First-principles data

CHGNet 0.3.0 (machine-learned potential) gives rhombohedral ordered HgS0.6Se0.2Te0.2 (space group R3m, no. 160) (biaxial ε∥ = -4.5%, (0001) plane) an average volume per atom of 28.3 Å3/atom.
r2SCAN predicts that orthorhombic TaNbS5 (space group Pmm2, no. 25) has an electron band mass of 1.03 m₀.
rSCAN gives hexagonal LaCu2 (space group P6/mmm, no. 191) a DOS within ~0.2 eV of EF of 0.601 states/eV per atom and a ⟨vF⟩ of 5.580 10⁵ m/s.
SevenNet-l3i5+D3(BJ) (machine-learned potential) gives ZnTlInO4 (space group R3m) (remark: without LO-TO splitting) a maximum zone-center phonon frequency (no LO-TO splitting) of 550 1/cm.